When an O dangling bond (backed by one Al) with added H near the interface of amorphous Al2O3 on monolayer MoS2 (0.3 Å into the amorphous Al2O3 from interface 2) is calculated with r²SCAN+rVV10 (remark: one site in one model; includes a wider rearrangement of the stack; a lower structure may be missing; not checked against measurements), the binding energy (positive if bound) relative to a free H atom, Fermi level at mid-gap of monolayer MoS2 is 4.34 eV.
When Mg on Ga's site with added H near the interface of Al2O3 on GaN(0001) (0.6 Å into the GaN from interface 1, the Ga face, (0001), of GaN against Al2O3) is calculated with HSE06 (remark: one site in one model; not checked against measurements), the dissociation energy for release of a free H atom, defect charge q = 0 in both initial and final states is 4.38 eV, the H binding energy E_b (free-atom reference, E_F at the GaN VBM, positive = bound) is 4.21 eV, the E_b vs. free H atom (E_F = E_v + E_g/2 in GaN, > 0 if bound) is 2.97 eV and the E_b vs. free H atom (E_F = E_c of GaN, > 0 if bound) is 1.36 eV.
When C_O with added H near the a-SiO2/a-InGaZnO4 interface (1.2 Å into the amorphous SiO2 from interface 1) is calculated with HISS (remark: one site in one model; includes a wider rearrangement of the stack; an unsure charge correction; the passivant doesn't stay bonded at the defect; not checked against measurements), the energy released on binding a free H atom, with the Fermi level at mid-gap of amorphous InGaZnO4 is 3.70 eV.
We ran HSE06 on a regular Ge-Ge bond with an added H atom near the nitrided GeO2/Ge(001) interface (1.1 Å into the Ge from interface 2) (remark: one site in one model; its rebonding leaves an atom further out short of a bond; the passivant doesn't stay bonded at the defect; not checked against measurements) and found that its dissociation energy for release of a free H atom, defect charge q = +1 in both initial and final states is 3.77 eV.
We ran HSE06 on In on Si's site with added H near the interface of pseudomorphic Si0.75Ge0.25 on Si(001) (3.4 Å into the Si from interface 1) (remark: one site in one model; the passivant doesn't stay bonded at the defect; not checked against measurements) and found that its dissociation energy for release of a free H atom, defect charge q = -1 in both initial and final states is 0.35 eV.
We ran HISS on B on Si's site with added H near the interface of SiO2 on Si(001) (model 2) (2.8 Å into the Si from interface 1) (remark: one site in one model; includes a wider rearrangement of the stack; not checked against measurements) and found that its dissociation energy for release of a free H atom, defect charge q = -1 in both initial and final states is 1.61 eV, its binding energy relative to an isolated H atom with the Fermi level at the Si valence band maximum (positive = bound) is 2.75 eV, its binding energy referenced to a single H atom in vacuum (Fermi level midway between the Si VBM and CBM, positive for exothermic binding) is 2.05 eV and its H binding energy with respect to the isolated atom, Fermi energy at the conduction-band edge of Si (positive if binding is favourable) is 1.61 eV.
We ran HSE06 on C_O with added H near the a-HfO2/a-InGaZn4O7 interface (0.2 Å into the amorphous HfO2 from interface 1) (remark: one site in one model; includes a wider rearrangement of the stack; an unsure charge correction; its depth differs with its charge; the passivant doesn't stay bonded at the defect; not checked against measurements) and found that its dissociation energy for release of a free H atom, defect charge q = +5 in both initial and final states is 3.56 eV, its binding energy of H relative to a free H atom (positive if bound), Fermi level at the VBM of amorphous InGaZn4O7 is 4.65 eV and its energy released on binding a free H atom, with the Fermi level at mid-gap of amorphous InGaZn4O7 is 3.42 eV.
When a near-interface V_S–H defect in an a-SiO2/ML MoS2 stack (1.5 Å into the monolayer MoS2 from interface 1) is calculated with r²SCAN+rVV10 (remark: one site in one model; a nearby site is lower; a lower state of another sort isn't counted; includes a wider rearrangement of the stack; not checked against measurements), the dissociation energy for release of a free H atom, defect charge q = -2 in both initial and final states is 2.70 eV.